First-principles data

compound; symmetry; method; result
rhombohedral Fe₃Co₄; #166; r²SCAN; shortest Fe–Co distance 2.43 Å
tetragonal Ti₄RhAu; #123; r²SCAN; enthalpy of formation -0.51 eV per atom
triclinic La₂CoRuO₈; #2; r2SCAN+U shifted to the HSE06 gap; "calculated absorption edge offset above E_g 0.03 eV; direct optical absorption onset E_onset at 10 μm⁻¹ 1.45 eV; direct optical absorption coefficient α at λ = 589 nm 31 per μm; photovoltaic efficiency limit of a 0.5 μm film from direct optical transitions 31.9 %"
hexagonal CaAlSn; #194; r²SCAN; "σ_abs/V for a small spherical nanoparticle in water at λ = 400–700 nm 9.1 μm²/μm³; σ_abs/V for a small spherical nanoparticle in water at λ = 700–1350 nm 1.6 μm²/μm³"
TaRhPt2; P4/mmm; r²SCAN; "average Bader volume of Ta 12.0 Å3; average Bader volume of Rh 14.8 Å3; average Bader volume of Pt 17.0 Å3"
hexagonal LaIr₃Cu₂; #191; r²SCAN; absolute value of the spin moment μ_S at the Ir site (SOC included) 0.04 μB
monoclinic La₆Pt₃Ag; #11; r²SCAN; total m_s (with SOC) 0.36 μB per formula unit
orthorhombic KNa₂YSi₆O₁₅; #74; r²SCAN; "ratio of bulk to shear moduli (K/G) 1.75; longitudinal acoustic velocity 6.46 km/s; speed of sound (transverse waves) 3.68 km/s; Debye velocity 4.09 km/s; θ_D 510 K; minimum lattice contribution to the thermal conductivity 1.3 W m-1 K-1"
La3Ni4Ge4; Immm; r²SCAN; "CIELAB lightness 71; a* value 1; color parameter b* 2; CIE 1976 a,b chroma 3"
monoclinic Sr₂Pd₆GaSn; #12; r²SCAN; enthalpy of formation -0.62 eV per atom
monoclinic La₆CP₂S₃; #12; r2SCAN+rVV10; enthalpy of formation -1.90 eV per atom
orthorhombic Hf₃TiIn; #63; r²SCAN; "In 5p orbital occupancy per atom 2.4; centre of gravity of the occupied In 5p states with respect to the Fermi energy -2.56 eV"